First-principles data

Q: What does DFT-r2SCAN give for Mo1 W1 in R3?
A: The lattice constant a is 7.130 Å and the lattice constant c is 8.728 Å.

Task: estimate the DFT-r2SCAN result for a Zr dopant on a Pt site in L12 TiPt3 in Pm-3m (doped with 16.7% zirconium).
Answer: lattice constant a 3.983 Å, mean distance from the doped site to its 12 nearest neighbours 2.816 Å and change in volume per atom 4.817 %

Task: estimate the DFT-r2SCAN result for a Se dopant on a Ga site in Ga1 P1 (doped with 12.5% selenium).
Answer: lattice constant a 5.510 Å, mean distance from the doped site to its 4 nearest neighbours 2.546 Å and change in volume per atom 3.255 %

Q: What does DFT-r2SCAN give for a sheet of LiZnCl3?
A: The lattice constant a is 3.673 Å, the lattice constant b is 6.160 Å and the height between the outermost atoms is 7.640 Å.

Q: What does DFT-r2SCAN give for As1 Cu1 Pd1 Sb1 Sr1 in P4/nmm?
A: The lattice constant a is 4.565 Å, the lattice constant c is 10.13 Å, the density is 7.145 g/cm³, the mean distance to the nearest neighbour is 2.726 Å and the shortest distance between two atoms is 2.512 Å.

Q: What does DFT-r2SCAN give for Ti2Ni-type Hf2Rh?
A: The lattice constant a is 12.31 Å.
When it is measured, a = 12.324 Å (Ti2Ni type, X-ray diffraction).

Task: estimate the DFT-PBEsol result for a Zr dopant on an Y site in Fe3 Ru1 Y2 in P63/mmc (doped with 8.33% zirconium).
Answer: lattice constant a 5.023 Å, lattice constant c 8.532 Å, mean distance from the doped site to its 16 nearest neighbours 2.984 Å and change in volume per atom -0.633 %

Q: What does DFT-HSE06 give for an As dopant on an Al site in Al2 O3 in Pbcn (1 of 16 replaced)?
A: The lattice constant a is 7.035 Å, the lattice constant b is 4.817 Å, the lattice constant c is 5.002 Å, the mean distance from the doped site to its 6 nearest neighbours is 2.109 Å and the change in volume per atom is 2.434 %.

Q: What does DFT-r2SCAN give for a S dopant on an O site (site 1 of 3) in Al3 Ga2 O8 in C2/m (1 of 16 replaced)?
A: The lattice constant a is 10.17 Å, the lattice constant b is 5.801 Å, the lattice constant c is 4.874 Å, the mean distance from the doped site to its 4 nearest neighbours is 2.335 Å and the change in volume per atom is 6.058 %.

Q: What does DFT-r2SCAN give for a Cr dopant on an In site in chalcopyrite AgInSe2 (1 of 8 replaced)?
A: The lattice constant a is 6.147 Å, the lattice constant c is 11.69 Å, the mean distance from the doped site to its 4 nearest neighbours is 2.444 Å and the change in volume per atom is -1.708 %.

Q: What does DFT-r2SCAN give for a Bi dopant on a Sn site in Co2 Ru1 Sc3 Sn3 in P-62m (1 of 9 replaced)?
A: The lattice constant a is 7.413 Å, the lattice constant c is 3.479 Å, the mean distance from the doped site to its 12 nearest neighbours is 3.062 Å and the change in volume per atom is 1.659 %.

Q: What does r2SCAN+D3(BJ) give for W substituting for Bi (site 1 of 2) in InBi4Te7 in P-3m1 (25% W)?
A: The lattice constant a is 4.208 Å, the lattice constant c is 24.89 Å, the mean distance from the doped site to its 6 nearest neighbours is 2.835 Å and the change in volume per atom is -6.294 %.

Task: estimate the DFT-HSE06 result for N substituting for O in Na2LaO6I in R-3 (1 in 18).
Answer: lattice constant a 5.828 Å, lattice constant c 14.19 Å, mean distance from the doped site to its nearest neighbour 1.951 Å and change in volume per atom 0.881 %

Task: estimate the DFT-r2SCAN result for La2 Pd6 Zn1 in P-3m1.
Answer: lattice constant a 5.766 Å and lattice constant c 5.912 Å

Q: What does HSE06+D3 give for Br6 Cd1 V2 in C2/m (remark: not the ground state)?
A: The lattice constant a is 14.42 Å, the lattice constant b is 3.880 Å, the lattice constant c is 9.276 Å, the density is 4.604 g/cm³, the mean distance to the nearest neighbour is 2.663 Å and the β of the conventional cell is 105.4 °.

Task: estimate the DFT-r2SCAN result for an In dopant on a Sn site (site 7 of 8) in Ge3 Si5 Sn8 in Pm (1 of 16 replaced).
Answer: lattice constant a 8.571 Å, lattice constant b 4.194 Å, lattice constant c 12.95 Å, mean distance from the doped site to its 4 nearest neighbours 2.711 Å and change in volume per atom -0.283 %